Calculated properties

compound, case, theory, remark, ²H quadrupole coupling constant C_Q [MHz], η (EFG)
amorphous ternary oxide containing indium and zinc in a mole ratio of 1 to 2, "H atom (of a hydroxyl; nearest O at 0.975 and 2.99 Å; its O has Zn at 2.01 Å (which has 4 O), Zn at 2.11 Å (4 O), In at 2.21 Å (6 O)) at interstitial H (charge -1; as a hydroxyl; nearest metals In at 2.4 Å, Zn at 2.5 Å, Zn at 2.5 Å, In at 2.6 Å and Zn at 3.4 Å)", LAK on r²SCAN geometries, "such values missed their lab check, which had only other elements; a learned potential made the glass; it may ionize in a larger cell; metals trap two of the electrons, and in HSE06 such forms are almost never as stable as charge +1", 0.273, 0.03